Simulation summary

B5P2AsSb2 in P1 was studied in PBEsol+D3(BJ), where its calculated bandgap equals 0.9 eV.

the RhAsP (001) surface in No. 4 (13.7 Å thin film) was studied in HSE12, where its calculated bandgap equals 0.0 eV.

Within M05-2X, InGaAl8As4Sb6 in Pm is found to have a calculated bandgap of 2.7 eV.

the ordered Ge0.75Si0.25 (110) surface in No. 122 (7.9 Å thick hydrogen-passivated film) was studied in HISS, where its calculated bandgap equals 2.1 eV.

Within HISS+SOC, In2GaAsSb2 in No. 119 is found to have a calculated bandgap of 0.2 eV.

Within r²SCAN+rVV10, the Fe3Si4 (010) surface in No. 12 (3.6 Å thin film) is found to have a calculated bandgap of 0.0 eV.

Within HSE, CeOs2Si2 in I4/mmm is found to have a calculated bandgap of 0.0 eV.

Within HISS, Ti2CoGa3 in No. 194 is found to have a calculated bandgap of 0.0 eV.

Ni2AuZn in No. 119 was studied in HSE, where its calculated bandgap equals 0.0 eV.

Within HISS, a sheet of ScBr2I in C2/m (2 layers) is found to have a calculated bandgap of 4.3 eV.

Within r²SCAN, the (11-20) surface of Sc4InGaN2 in P-6m2 (4.8 Å film) is found to have a calculated bandgap of 0.0 eV.

La2O3 in No. 167 was studied in HSE, where its calculated bandgap equals 5.2 eV. When La2O3 (hexagonal, P-3m1) is measured, the band gap is 5.8 eV.

Within HSE06@PBE, an isolated sheet of BiSbSe2Te in No. 160 (1-layer-thick film) is found to have a calculated bandgap of 1.3 eV. Measurements on bulk BiSbSe2Te (phase not stated) find a band gap of 0.3 eV (single crystal, approximate, bulk gap of topological insulator).

the PdF4 (100) surface in No. 43 (11.5 Å thin film) was studied in HSE, where its calculated bandgap equals 1.6 eV.

the K4InBr5 (001) surface in No. 87 (13.1 Å thin film) was studied in r²SCAN, where its calculated bandgap equals 3.9 eV.

Within MS-B86bl, the IrRh3 (100) surface in No. 139 (5.7 Å thin film) is found to have a calculated bandgap of 0.0 eV.

CoPt5 in No. 123 was studied in HSE, where its calculated bandgap equals 0.0 eV.

Within r²SCAN, the CaIr2GaSi (100) surface in No. 129 (8.2 Å thin film) is found to have a calculated bandgap of 0.0 eV.

the K3LaF6 (010) surface in No. 12 (13.3 Å thin film) was studied in GGA-PBEsol, where its calculated bandgap equals 5.4 eV.

Mg3Ni2PdGa3 in No. 174 was studied in DFT-LDA, where its calculated bandgap equals 0.0 eV.

Mg6Sb2N in No. 225 was studied in HSE, where its calculated bandgap equals 0.0 eV.

the LaCuZnGa2 (100) surface in No. 119 (6.4 Å thin film) was studied in r²SCAN+SOC, where its calculated bandgap equals 0.0 eV.

the Ti4Ni2P3 (010) surface in No. 38 (21.4 Å thin film) was studied in HSE, where its calculated bandgap equals 0.0 eV.

Within r²SCAN+D3(BJ)-ATM, the (10-10) surface of MgScS2 in R-3m (10.4 Å film) is found to have a calculated bandgap of 0.0 eV.